First-principles data

6H-SiC (P6<sub>3</sub>mc) (started as P63mc (form 2)) was studied in GFN1-xTB (tight binding), where its energy relative to the P3m1 phase equals -495.8 meV per atom.